First-principles data

Formula	Case	Theory	Closest bonding distance of adsorbate F to surface W [angstrom]
adsorbed CH₃F on bare W(110)	molecular adsorption, coverage 0.88 nm⁻²	vdW-DF2	2.56